Simulation summary

Crystal  Symmetry  Case  Method  Theoretical band gap [eV]
Tl2Cu2SnSe4  Fmm2  (110) surface, 4.0 Å film  HISS  2.0
monoclinic Mg2SiGeP2As2  C2  -  MGGAC  2.1
PbBi2S4  R-3m  sheet, 2 layers  HSE06  1.5
Ti2FeIn  -  slab model of the (110) surface, ~8 Å thick, indexed on the ordered crystal's axes, outermost In replaced by Ga  PBEsol  0.0
trigonal RbK2Br3  P-3m1  -  r2SCAN  5.0
orthorhombic Sr3SSe2  Immm  (010) slab, d_slab = 9.2 Å  GW (G0W0@r²SCAN)  4.5
orthorhombic HoNiGe2  Cmcm  -  r2SCAN  0.0
monoclinic Pb2HgO2Cl2  C2/m  2D sheet, 1 layer thick  HSE06  4.1